Simulation summary

PBEsol on HSE06 geometries run on 4H-SiC in P63mc, F on C's site next to vanadium (V, which isn't a vacancy) on Si's site, 4H polytype, charge 0, spin 1, on the hexagonal site of Si and the quasi-cubic site of C, about Cs symmetry finished: spin population summed over all C atoms = 0.04 electrons, spin population summed over all F atoms = 0.06 electrons, spin population summed over all Si atoms = 0.22 electrons, spin population summed over all V atoms = 1.68 electrons
r2SCAN on HSE06 geometries run on cubic C in Fd-3m, No. 227, Ge–C complex (Ge_C–Cᵢ), +1 charge state, S = 1/2, symmetry close to C1 finished: spin population summed over all C atoms = 0.99 electrons, spin population summed over all Ge atoms = 0.01 electrons